Computed values

* IrTi4Zr in C2/m: r2SCAN+SOC DOS near EF (about ±0.4 eV) 1.032 states/eV per atom